DFT-r2SCAN run on Mo (Im-3m), cleavage fracture on a (100) plane decorated with Se_Mo substitutional defects, Se areal density 2.52 nm⁻², i.e. 1 per 4 in-plane primitive cells, uncharged cell, interlayer spacing 1.58 Å at the cut (remark: r2SCAN probably overstates the clean faces' magnetism) finished: traction at a rigid opening displacement of 2.2 Å = 10.3 GPa
DFT-r2SCAN run on Ir (Fm-3m), cleavage through a sheet of Fe on Ir sites in the (111) plane, 3.91 Fe per nm² or 1 per 4 primitive cells of the plane, neutral cell, cut between atomic planes 2.22 Å apart finished: traction at a rigid opening displacement of 0.25 Å = 35.8 GPa, traction at a rigid opening displacement of 0.45 Å = 41.7 GPa, traction at a rigid opening displacement of 0.65 Å = 38.8 GPa, traction at a rigid opening displacement of 0.9 Å = 31.0 GPa, traction at a rigid opening displacement of 1.4 Å = 16.0 GPa, traction at a rigid opening displacement of 2.2 Å = 4.57 GPa
DFT-r2SCAN run on PbSe (Fm-3m), decohesion between adjacent (111) planes, cleaved between atomic layers 1.78 Å apart, one surface Se-terminated and the other Pb-terminated finished: traction at a rigid opening displacement of 1.05 Å = 13.4 GPa, traction at a rigid opening displacement of 1.4 Å = 11.2 GPa, traction at a rigid opening displacement of 1.9 Å = 6.89 GPa, traction at a rigid opening displacement of 2.6 Å = 3.16 GPa, traction at a rigid opening displacement of 3.6 Å = 1.11 GPa
DFT-r2SCAN run on Cu (Fm-3m), cleavage along a (100) plane decorated with F interstitials, F areal density 3.92 nm⁻², i.e. 1 per 4 in-plane primitive cells, uncharged cell, interlayer spacing 1.79 Å at the cut finished: traction at a rigid opening displacement of 2.2 Å = 2.58 GPa
DFT-r2SCAN run on PdSi (Pnma), decohesion between adjacent (101) planes, MnP-type cell with c > a > b, cleaved at a 0.85 Å layer spacing, leaving Si atoms topmost on each face finished: traction at a rigid opening displacement of 1.4 Å = 10.3 GPa, traction at a rigid opening displacement of 1.9 Å = 4.45 GPa, traction at a rigid opening displacement of 2.6 Å = 1.63 GPa, traction at a rigid opening displacement of 3.6 Å = 0.46 GPa
DFT-r2SCAN run on KO3Ta (Pm-3m), decohesion between adjacent (100) planes, cubic perovskite, interplanar spacing 2.00 Å at the cleavage plane, asymmetric termination with K+O on one face and Ta+O on the other finished: traction at a rigid opening displacement of 0.15 Å = 19.0 GPa, traction at a rigid opening displacement of 0.3 Å = 26.6 GPa, traction at a rigid opening displacement of 0.45 Å = 28.4 GPa, traction at a rigid opening displacement of 0.6 Å = 27.4 GPa, traction at a rigid opening displacement of 0.8 Å = 24.2 GPa, traction at a rigid opening displacement of 1.05 Å = 19.4 GPa
DFT-r2SCAN run on NV (Fm-3m), decohesion between adjacent (110) planes, cleavage across an interplanar gap of 1.45 Å, exposing V and N atoms on each side (remark: in r2SCAN the structure is unstable, or nearly so, even before it's strained; r2SCAN probably overstates the clean faces' magnetism) finished: traction at a rigid opening displacement of 0.15 Å = 24.6 GPa, traction at a rigid opening displacement of 0.3 Å = 37.3 GPa, traction at a rigid opening displacement of 0.45 Å = 41.7 GPa, traction at a rigid opening displacement of 0.49 Å = 41.9 GPa, traction at a rigid opening displacement of 0.6 Å = 41.0 GPa, traction at a rigid opening displacement of 0.8 Å = 36.2 GPa